Simulation summary

- amorphous InGaZnO4 (cooled at 270 K/ps), O atom (bonded to 3 In and 1 Zn; 2.63 Å from the defect) at interstitial H (charge -1; as H on metal; nearest metals In at 1.9 Å, In at 1.9 Å, Zn at 2.9 Å, Ga at 3.1 Å and Zn at 3.7 Å): r2SCAN (remark: such values missed their lab check; a learned potential made the glass; usually not the lowest form at this charge) quadrupole coupling C_Q of ¹⁷O -1.88 MHz, field-gradient asymmetry η 0.48